Calculated properties

According to HSE06, Cd3SbI3 (No. 38) has a computed least direct gap of 1.48 eV. According to HSE06, K4CuAlTe4 (No. 23) has a computed least direct gap of 2.89 eV.